First-principles data

Be5Cu (F-43m)
functional: DFT (LDA)
mean density of states in a window of roughly ±0.2 eV centred on E_F: 0.151 states/eV per atom
Hill-averaged shear modulus G_H: 149.2 GPa
modulus of elasticity (Hill average): 331.7 GPa
C11: 340.4 GPa
C12: 43.10 GPa
C44: 149.6 GPa

W3TiC4 (Cmmm)
functional: DFT-HSE06
mean density of states in a window of roughly ±0.2 eV centred on E_F: 0.343 states/eV per atom

In4Sn (C2/m), under biaxial strain of -1.5% in the (001) plane
functional: AM05
mean density of states in a window of roughly ±0.2 eV centred on E_F: 0.432 states/eV per atom
half-trace of the in-plane stress tensor (compression negative): -1.463 GPa

Hf2Mo2CN2 (Imm2)
functional: DFT-PBEsol
mean density of states in a window of roughly ±0.2 eV centred on E_F: 0.475 states/eV per atom
Hill-averaged shear modulus G_H: 136.5 GPa
modulus of elasticity (Hill average): 350.1 GPa
Poisson's ratio (Voigt–Reuss–Hill average): 0.282
polycrystalline longitudinal elastic wave velocity v_l: 6.221 km/s
transverse acoustic velocity v_T in polycrystalline form: 3.427 km/s

Ti4GePN2 (P-6m2)
functional: DFT-PBEsol
mean density of states in a window of roughly ±0.2 eV centred on E_F: 0.419 states/eV per atom
Hill-averaged shear modulus G_H: 118.6 GPa
modulus of elasticity (Hill average): 295.5 GPa
C11: 307.7 GPa
C12: 118.5 GPa
C13: 134.5 GPa

LaPt2ZnSi2 (P-3m1)
functional: DFT-HSE06
mean density of states in a window of roughly ±0.2 eV centred on E_F: 0.360 states/eV per atom

LaScNi4In2 (P-6m2), on the lattice of LaYNi4In2
functional: GAM
mean density of states in a window of roughly ±0.2 eV centred on E_F: 0.845 states/eV per atom

RuCo2Ag (P3m1)
functional: optB86b-vdW
mean density of states in a window of roughly ±0.2 eV centred on E_F: 0.953 states/eV per atom
Fermi-surface average of v_F: 3.147 10⁵ m/s
spin polarization ratio near the Fermi energy: -5.01 %
largest on-site spin moment: 1.677 Bohr magnetons

La2AgAuIn2Ga4 (C2), under biaxial strain of +0.8% in the (001) plane
functional: HSEsol+SOC
mean density of states in a window of roughly ±0.2 eV centred on E_F: 0.239 states/eV per atom

SrMg3Cu2 (P6/mmm)
functional: OFR2
mean density of states in a window of roughly ±0.2 eV centred on E_F: 0.557 states/eV per atom

Ti2MoAl5 (Pmm2)
functional: DFT-PBEsol
mean density of states in a window of roughly ±0.2 eV centred on E_F: 0.588 states/eV per atom
Hill-averaged shear modulus G_H: 74.17 GPa
modulus of elasticity (Hill average): 186.8 GPa
Poisson's ratio (Voigt–Reuss–Hill average): 0.259
polycrystalline longitudinal elastic wave velocity v_l: 7.187 km/s
transverse acoustic velocity v_T in polycrystalline form: 4.097 km/s

orthorhombic Ag3Sn, under biaxial strain of +2% in the (001) plane
functional: DFT (LDA)
mean density of states in a window of roughly ±0.2 eV centred on E_F: 0.234 states/eV per atom
half-trace of the in-plane stress tensor (compression negative): 2.422 GPa

Sn5Ge2Si3 (R3m), at p = 3 GPa
functional: OFR2
mean density of states in a window of roughly ±0.2 eV centred on E_F: 0.150 states/eV per atom

ZrV2C2 (R-3m)
functional: DFT-r2SCAN
mean density of states in a window of roughly ±0.2 eV centred on E_F: 0.388 states/eV per atom

Ta3In (P4/mmm), under biaxial strain of -1.2% in the (100) plane
functional: rev-vdW-DF2
mean density of states in a window of roughly ±0.2 eV centred on E_F: 0.575 states/eV per atom
Fermi-surface average of v_F: 3.558 10⁵ m/s
E(ε) − E(0): 3.800 meV atom⁻¹
half-trace of the in-plane stress tensor (compression negative): -2.554 GPa

VSb2 (vanadium diantimonide) (I4/mcm)
functional: WC
mean density of states in a window of roughly ±0.2 eV centred on E_F: 0.872 states/eV per atom